DFT results

crystal, case, functional, remark, result
pristine (0001) facet of Ru, "ordered monolayer of the alkyne C14H26 (R-C≡CH → RCC* + ½ H2, R = dodecyl), 3.97 × 10¹⁴ molecules/cm², 1 per cell", rev-vdW-DF2, this kind of calculation missed its lab check; such changes were mostly too negative, Φ_coated − Φ_uncoated -1.28 eV
m-HfO2, "carbon–calcium defect pair (C_O–Ca_Hf), charge +2, at a 3-fold site of O, C1 symmetry, local vibrational mode: the 2nd highest of 2, mainly a stretch of O-C", HSE06 at r2SCAN's lattice, "its lab check passed, but had no case like this", mode frequency (harmonic) 1205 cm-1